Computed values

monoclinic Cd2Hg3SeTe4 (C2) / SCAN (remark: doubtful: it includes the strain energy of another functional's geometry) / energy of mixing from Cd5SeTe4 and Hg5SeTe4 in the I-4 structure 1.188 meV/atom